DFT results

initially bare 4H-SiC(11$\bar{2}$0) after adsorption of 11.2 H per nm², 1.07 nm² cell by r²SCAN+rVV10 => average Bader charge, before surface modification, on surface Si atoms that receive 1 added H 2.75 e, mean net atomic charge (Bader) after modification, surface Si with 1 added H neighbours 2.89 e, mean d(Si–C) of intact back bonds, pre-modification, surface Si receiving 1 added H 1.794 Å, average length of the unbroken Si–C back bonds after surface modification, for surface Si atoms with 1 added H attached 1.870 Å
clean Ru(10$\bar{1}$0) surface after uptake of 13.1 I atoms/nm², 0.92 nm² cell by r²SCAN+rVV10 (remark: a rebuilt layer, which a real surface needn't reach; its electronic state is in doubt; r2SCAN+rVV10's magnetism here may be an artefact) => average Bader charge, before surface modification, on surface Ru atoms that receive 2 added I -0.04 e, mean net atomic charge (Bader) after modification, surface Ru with 2 added I neighbours 0.06 e, average initial length of the Ru–Ru back bonds left unbroken by the modification, for surface Ru atoms that bond to 2 added I 2.624 Å, mean d(Ru–Ru) of intact back bonds, post-modification, surface Ru with 2 added I 2.648 Å